DFT results

At the DFT-LDA level, a Ge3C(11-20) slab (P3m1) (5.4 Å film) shows a γ_surf of 0.6 J/m2. According to DFT (PBEsol), an alpha-Ga2O3(0001) slab (R-3c) (6.7 Å film) has a γ_surf of 1.0 J/m2. At the DFT (PBE) level, the (010) surface of GeSi2N4 (P21/m) (7.4 Å film) (remark: doubtful: it includes the strain energy of another functional's geometry) shows a γ_surf of 2.4 J/m2. According to DFT (PBE), the (010) surface of PdTeSe (P21/c) (12.8 Å film) has a γ_surf of 0.3 J/m2. According to PET-OMat-S (machine-learned potential), a CdSb-type ZnSb(001) slab (12.1 Å film) has a γ_surf of 0.2 J/m2. According to PET-OMat-S (machine-learned potential), the (0001) surface of WMo3 (R-3m) (4.6 Å film) has a γ_surf of 3.1 J/m2. According to DFT (PBE), a MoGeSi(110) slab (I4mm) (4.6 Å film) has a γ_surf of 1.8 J/m2. According to PET-OMat-S (machine-learned potential), a Sn2PbSeTe2(11-20) slab (P3m1) (8.8 Å film) has a γ_surf of 0.2 J/m2. According to DFT (PBEsol), the (110) surface of LiBeIrCu (F-43m) (7.8 Å film) has a γ_surf of 1.5 J/m2. According to DFT (PBE), an anti-CdCl2-type Y2C(11-20) slab (5.4 Å film) has a γ_surf of 1.4 J/m2. At the MEAM (force field) level, a MnFeNi2(110) slab (Pmmm) (6.3 Å film) shows a γ_surf of 1.7 J/m2. According to DFT (PBEsol), a Sc3Al2N5(001) slab (Immm) (7.6 Å film) has a γ_surf of 2.9 J/m2.